Q: What does PBEsol+DMFT give for a neutral F vacancy (site 3 of 3) in SrCuNiF6 in C2 (27-atom cell)?
A: The long-time d-shell moment in the paramagnet (maximum over sites) is 1.932 Bohr magnetons and the maximum instantaneous local moment of a d shell is 1.949 Bohr magnetons.

Q: What does PBEsol+DMFT give for D019 Ir3Mo?
A: The long-time d-shell moment in the paramagnet (maximum over sites) is 0.091 Bohr magnetons, the maximum instantaneous local moment of a d shell is 1.757 Bohr magnetons and the quasi-particle mass in units of the bare band mass is 1.033.

Task: estimate the PBEsol+DMFT result for Ti4Rh5Cu in P4/mmm.
Answer: long-time d-shell moment in the paramagnet (maximum over sites) 0.156 Bohr magnetons and maximum instantaneous local moment of a d shell 1.579 Bohr magnetons

Q: What does PBEsol+DMFT give for Si_Al in AlTiLa3S7 in P6_3 (1-in-4 replacement)?
A: The long-time d-shell moment in the paramagnet (maximum over sites) is 1.687 Bohr magnetons and the maximum instantaneous local moment of a d shell is 2.072 Bohr magnetons.

Task: estimate the PBEsol+DMFT result for Sc_V^× in VScF6 in Fm-3m (32-site supercell).
Answer: long-time d-shell moment in the paramagnet (maximum over sites) 1.960 Bohr magnetons and maximum instantaneous local moment of a d shell 2.079 Bohr magnetons

Q: What does PBEsol+DMFT give for In_Ni in awaruite (FeNi3) (8.33% In substitution)?
A: The long-time d-shell moment in the paramagnet (maximum over sites) is 2.500 Bohr magnetons and the maximum instantaneous local moment of a d shell is 2.716 Bohr magnetons.

Task: estimate the PBEsol+DMFT result for Co3Rh in R-3m.
Answer: long-time d-shell moment in the paramagnet (maximum over sites) 0.796 Bohr magnetons and maximum instantaneous local moment of a d shell 1.637 Bohr magnetons

Task: estimate the PBEsol+DMFT result for Cd substituting for Zn in ZnMn3O7 in R-3 (1 in 4) (remark: not the ground state).
Answer: long-time d-shell moment in the paramagnet (maximum over sites) 2.937 Bohr magnetons and maximum instantaneous local moment of a d shell 3.139 Bohr magnetons

Q: What does PBEsol+DMFT give for beta-NiC2O4 (remark: not the ground state)?
A: The long-time d-shell moment in the paramagnet (maximum over sites) is 1.884 Bohr magnetons and the maximum instantaneous local moment of a d shell is 1.916 Bohr magnetons.

Task: estimate the PBEsol+DMFT result for CoCuBaF6 in C2.
Answer: long-time d-shell moment in the paramagnet (maximum over sites) 2.927 Bohr magnetons and maximum instantaneous local moment of a d shell 2.939 Bohr magnetons

Q: What does PBEsol+DMFT give for W_Mo in Pt2Mo in Cmcm (1-in-12 replacement)?
A: The long-time d-shell moment in the paramagnet (maximum over sites) is 0.123 Bohr magnetons and the maximum instantaneous local moment of a d shell is 1.786 Bohr magnetons.

Task: estimate the PBEsol+DMFT result for N substituting for S (next to 2 Mn and 1 Ni) in MnNiS4 in Imma (6.25% N) (remark: not the ground state).
Answer: long-time d-shell moment in the paramagnet (maximum over sites) 2.871 Bohr magnetons and maximum instantaneous local moment of a d shell 3.156 Bohr magnetons

Task: estimate the PBEsol+DMFT result for Co4Rh2MoW in Amm2.
Answer: long-time d-shell moment in the paramagnet (maximum over sites) 0.348 Bohr magnetons and maximum instantaneous local moment of a d shell 1.788 Bohr magnetons

Q: What does PBEsol+DMFT give for Zr3Co2Zn in P4/mmm?
A: The long-time d-shell moment in the paramagnet (maximum over sites) is 0.491 Bohr magnetons and the maximum instantaneous local moment of a d shell is 1.508 Bohr magnetons.

Task: estimate the PBEsol+DMFT result for AgCo3 (11-20) in P-6m2 (5.2 Å thick).
Answer: long-time d-shell moment in the paramagnet (maximum over sites) 1.489 Bohr magnetons, maximum instantaneous local moment of a d shell 1.822 Bohr magnetons and quasi-particle mass in units of the bare band mass 3.931

Q: What does PBEsol+DMFT give for CoRh5 in P-3m1?
A: The long-time d-shell moment in the paramagnet (maximum over sites) is 1.051 Bohr magnetons, the maximum instantaneous local moment of a d shell is 1.782 Bohr magnetons and the quasi-particle mass in units of the bare band mass is 1.686.

Q: What does PBEsol+DMFT give for SnCoY (100) in Pnma (3.6 Å thick)?
A: The long-time d-shell moment in the paramagnet (maximum over sites) is 0.137 Bohr magnetons and the maximum instantaneous local moment of a d shell is 1.407 Bohr magnetons.

Q: What does PBEsol+DMFT give for Hg substituting for Au in TiAu2Cu in P4/mmm (1 in 16)?
A: The long-time d-shell moment in the paramagnet (maximum over sites) is 0.516 Bohr magnetons and the maximum instantaneous local moment of a d shell is 1.706 Bohr magnetons.

Task: estimate the PBEsol+DMFT result for Co_Ga in rocksalt GaN (12.5% Co substitution).
Answer: long-time d-shell moment in the paramagnet (maximum over sites) 0.050 Bohr magnetons and maximum instantaneous local moment of a d shell 1.129 Bohr magnetons

Q: What does PBEsol+DMFT give for V2Cu3O8 in P2_1/c (remark: not the ground state)?
A: The long-time d-shell moment in the paramagnet (maximum over sites) is 0.878 Bohr magnetons and the maximum instantaneous local moment of a d shell is 0.964 Bohr magnetons.

Q: What does PBEsol+DMFT give for Cu_Ni in Heusler SnNiRh2 (1-in-8 replacement)?
A: The long-time d-shell moment in the paramagnet (maximum over sites) is 0.782 Bohr magnetons and the maximum instantaneous local moment of a d shell is 1.159 Bohr magnetons.

Q: What does PBEsol+DMFT give for Fe5Mn3 in R-3m (remark: not the ground state)?
A: The long-time d-shell moment in the paramagnet (maximum over sites) is 0.643 Bohr magnetons, the maximum instantaneous local moment of a d shell is 2.092 Bohr magnetons and the quasi-particle mass in units of the bare band mass is 1.843.

Task: estimate the PBEsol+DMFT result for a neutral Ba vacancy (site 2 of 2) in Ba3Hf2MoO9 in P-3m1 (30-atom cell).
Answer: long-time d-shell moment in the paramagnet (maximum over sites) 1.681 Bohr magnetons and maximum instantaneous local moment of a d shell 2.119 Bohr magnetons

Q: What does PBEsol+DMFT give for Mo3WSe6Te2 in Pm?
A: The long-time d-shell moment in the paramagnet (maximum over sites) is 0.077 Bohr magnetons and the maximum instantaneous local moment of a d shell is 1.764 Bohr magnetons.

Q: What does PBEsol+DMFT give for RhNbSb (110) in F-43m (8.7 Å thick)?
A: The long-time d-shell moment in the paramagnet (maximum over sites) is 0.242 Bohr magnetons and the maximum instantaneous local moment of a d shell is 1.816 Bohr magnetons.

Task: estimate the PBEsol+DMFT result for Mn_Cu in chalcopyrite AlCuTe2 (1-in-8 replacement).
Answer: long-time d-shell moment in the paramagnet (maximum over sites) 3.848 Bohr magnetons and maximum instantaneous local moment of a d shell 3.893 Bohr magnetons

Task: estimate the PBEsol+DMFT result for S_Ni^× (site 2 of 2) in Ni3Rb2S4 in Fmmm (36-site supercell).
Answer: long-time d-shell moment in the paramagnet (maximum over sites) 0.039 Bohr magnetons and maximum instantaneous local moment of a d shell 0.958 Bohr magnetons

Task: estimate the PBEsol+DMFT result for TiPdTe4 in P-3m1.
Answer: long-time d-shell moment in the paramagnet (maximum over sites) 0.237 Bohr magnetons and maximum instantaneous local moment of a d shell 1.567 Bohr magnetons

Q: What does PBEsol+DMFT give for clinopyroxene FeCaGe2O6?
A: The long-time d-shell moment in the paramagnet (maximum over sites) is 3.851 Bohr magnetons and the maximum instantaneous local moment of a d shell is 3.872 Bohr magnetons.

Task: estimate the PBEsol+DMFT result for SrNi2F6 in P-31m.
Answer: long-time d-shell moment in the paramagnet (maximum over sites) 1.934 Bohr magnetons and maximum instantaneous local moment of a d shell 1.951 Bohr magnetons

Q: What does PBEsol+DMFT give for a neutral Zn-on-Y antisite (8-fold site) in Y4FeZn3 in P4/mmm (32-atom cell)?
A: The long-time d-shell moment in the paramagnet (maximum over sites) is 1.990 Bohr magnetons and the maximum instantaneous local moment of a d shell is 2.412 Bohr magnetons.

Task: estimate the PBEsol+DMFT result for RbCuF3 in I4/mcm.
Answer: long-time d-shell moment in the paramagnet (maximum over sites) 0.960 Bohr magnetons and maximum instantaneous local moment of a d shell 0.982 Bohr magnetons